Computed values

The (110) surface of zinc-blende SiGe (space group F-43m) (3.9 Å film, hydrogen-capped) was studied in DFT-r2SCAN, where its nucleus-to-nucleus film thickness excluding hydrogen atoms equals 1.917 angstrom and its shortest distance between non-H atoms equals 2.378 angstrom. The (001) surface of diamond-cubic Ge (space group Fd-3m) (10.0 Å film, hydrogen-capped) was studied in DFT-PBEsol, where its nucleus-to-nucleus film thickness excluding hydrogen atoms equals 8.430 angstrom and its shortest distance between non-H atoms equals 2.442 angstrom. The (100) face of orthorhombic Si₃GeSn₂ (space group Imm2, #44) (4.1 Å thick hydrogen-passivated film) was studied in DFT-PBEsol, where its nucleus-to-nucleus film thickness excluding hydrogen atoms equals 2.342 angstrom and its shortest distance between non-H atoms equals 2.332 angstrom. The (110) surface of zinc-blende SnC (space group F-43m) (5.3 Å film, hydrogen-capped) was studied in DFT-PBEsol, where its nucleus-to-nucleus film thickness excluding hydrogen atoms equals 3.538 angstrom and its shortest distance between non-H atoms equals 2.156 angstrom. Within DFT-PBEsol, the (112̄0) face of hexagonal diamond elemental silicon (space group P6₃/mmc, #194) (15.3 Å thick hydrogen-passivated film) is found to have a nucleus-to-nucleus film thickness excluding hydrogen atoms of 13.35 angstrom and a shortest distance between non-H atoms of 2.342 angstrom. The (0001) face of hexagonal diamond (carbon) (12.5 Å thick hydrogen-passivated film) was studied in DFT-r2SCAN, where its nucleus-to-nucleus film thickness excluding hydrogen atoms equals 10.90 angstrom and its shortest distance between non-H atoms equals 1.527 angstrom. Within DFT-PBEsol, the (001) face of diamond cubic elemental tin (6.5 Å thick hydrogen-passivated film) is found to have a nucleus-to-nucleus film thickness excluding hydrogen atoms of 4.788 angstrom and a shortest distance between non-H atoms of 2.804 angstrom. Within DFT-PBEsol, the (112̄0) face of trigonal GeSi₂ (space group P3m1, #156) (5.9 Å thick hydrogen-passivated film) is found to have a nucleus-to-nucleus film thickness excluding hydrogen atoms of 3.895 angstrom and a shortest distance between non-H atoms of 2.342 angstrom.